{"compound": "Mo4Ni3", "space_group": "Cmmm", "system": "Ti substituting for Mo (15-fold site), 1 in 16", "method": "N12", "near-Fermi-level density of states (DOS, window half-width ≈ 0.4 eV) [states/eV per atom]": 1.165}
{"compound": "Sr2CuSi", "space_group": "R3m", "method": "r²SCAN", "near-Fermi-level density of states (DOS, window half-width ≈ 0.4 eV) [states/eV per atom]": 0.591}
{"compound": "Mg₂ZnTe₃(010) surface", "space_group": "Cc", "system": "13.4 Å thick film", "method": "PBEsol", "electron affinity χ [eV]": 3.54}
{"compound": "TaW₄Mo", "space_group": "P3̄m1", "system": "neutral Ta_W defect (next to 3 Mo and 5 W), 36-atom cell, μi = μi(pure element)", "method": "r2SCAN+D3(BJ)+SOC", "remark": "doubtful: it includes the strain energy of another functional's geometry", "E_form [eV]": -0.42}